{"compound": "thallium scandium selenide TlScSe2", "space_group": "R-3m", "method": "r²SCAN+rVV10", "remark": "without LO-TO splitting", "top zone-centre optical mode [1/cm]": 271}
{"compound": "TaO2(ClO2)", "space_group": "Cc", "method": "r²SCAN+rVV10", "remark": "without LO-TO splitting", "top zone-centre optical mode [1/cm]": 959}
{"compound": "Sc(SCN)2Cl", "space_group": "C2/m", "method": "r²SCAN+D4", "remark": "without LO-TO splitting", "top zone-centre optical mode [1/cm]": 2117}
{"compound": "aluminium antimonate (AlSbO4)", "space_group": "I41md", "method": "DFT-r2SCAN", "remark": "without LO-TO splitting", "top zone-centre optical mode [1/cm]": 828}
{"compound": "potassium palladium selenide K2PdSe2", "space_group": "Immm", "method": "r²SCAN+rVV10", "remark": "without LO-TO splitting", "top zone-centre optical mode [1/cm]": 234}
{"compound": "potassium hexafluorotantalate(V) (KTaF6)", "space_group": "P42/mcm", "method": "r²SCAN+rVV10", "remark": "without LO-TO splitting", "top zone-centre optical mode [1/cm]": 699}
{"compound": "Mo3O9·H2O", "space_group": "P1", "method": "DFT-r2SCAN", "remark": "without LO-TO splitting", "top zone-centre optical mode [1/cm]": 3759}
{"compound": "LiAlMo2O8", "space_group": "P-3m1", "method": "DFT-r2SCAN", "remark": "without LO-TO splitting", "top zone-centre optical mode [1/cm]": 1004}
{"compound": "lithium zinc oxide Li6ZnO4", "space_group": "P42/nmc", "method": "r²SCAN+rVV10", "remark": "without LO-TO splitting", "top zone-centre optical mode [1/cm]": 702}
{"compound": "BaHf(BO3)2", "space_group": "R-3c", "method": "DFT-r2SCAN", "remark": "without LO-TO splitting", "top zone-centre optical mode [1/cm]": 1262}
{"compound": "BiSbSeS2", "space_group": "R3m", "method": "r²SCAN+rVV10", "remark": "without LO-TO splitting", "top zone-centre optical mode [1/cm]": 269}
{"compound": "ZrCl4", "space_group": "P21/c", "method": "r²SCAN+D4", "remark": "without LO-TO splitting", "top zone-centre optical mode [1/cm]": 387}